{"formula": "AsKMg", "sg": "P4/nmm", "xc": "PBEsol+D3(BJ)", "lowest optical phonon frequency at Γ (imaginary shown as negative) [cm^-1]": 106.6}